Simulation summary

crystal & system & theory & remark & ΔG(separated reactants → product complex) at 25 °C [kJ mol⁻¹] \\
\hline
aqueous cleavage of the Si-P bond of SiH2(OH)-PH2 (a cluster model of phosphorus-doped silicon) by OH⁻ & 3 further explicit waters, etchant at 1 mol/L, associative path & PBE0-D3(BJ)/SMD//B3LYP-D4 & this method missed its lab check & -64.2 \\